DFT results

PBEsol ΔSCF on r2SCAN+rVV10 geometries predicts that a surface Ga atom (bonded to 3 N, and to C of the adsorbate; 1.7 Å below the adsorbate-free surface's top heavy atom) beside reacted CO (turned into CH2NO (with NH2 from the slab, on Ga)) on GaN(10-10) slab with each top Ga terminated by a single NH2 and each top N by a single H (coverage 1.01 per nm²) (remark: its lab check passed, but had no case like this; other products may be lower) has a Ga 2p3/2 core-level shift with respect to the substrate line of 0.09 eV.